Task: estimate the rev-vdW-DF2 result for the reaction Ni(EtCp)* + H* → Ni* + EtCpH* on Al-terminated Ni2Al3(10-11) (EtCpH: 1-ethylcyclopentadiene) (remark: this method missed its lab check; the surface itself rearranges; the saddle is only one stage's, and another may be higher; DFT didn't follow the whole path).
Answer: activation barrier with respect to the separately adsorbed reactants 2.65 eV

Task: estimate the RPBE//rev-vdW-DF2 result for the reaction TiF4* + H* → TiF3* + HF* on Al-terminated Al3Ti(110) precovered with 17.1 H per nm² (simulation cell of 1.4 nm² in the surface plane) (remark: the layer rearranges into a higher form than its reference, and a lower one may exist; the search may have missed a lower arrangement of the layer; the barrier may be too low, as DFT didn't follow the whole path; a lower path may have been missed; a lower minimum lies just before the saddle; only an estimate, as no saddle converged).
Answer: activation barrier with respect to the separately adsorbed reactants 2.18 eV

Q: What does rev-vdW-DF2 give for the H2O* + I* -> HI* + OH* step on the Si-terminated Mo5Si3(110) slab (remark: this method missed its lab check)?
A: The activation barrier with respect to the separately adsorbed reactants is 1.09 eV.

Q: What does rev-vdW-DF2 give for the reaction Ru(EtCp)2* + O* → Ru(EtCp)* + cyclo[C(CH2CH3)(O)CHCHCHCH]* on Ru(0001) precovered with 7.5 O per nm² (1.59 nm² cell) (remark: this method missed its lab check on clean surfaces' barriers; the path may rise further; only an estimate, as no saddle converged)?
A: The activation barrier with respect to the separately adsorbed reactants is 1.45 eV.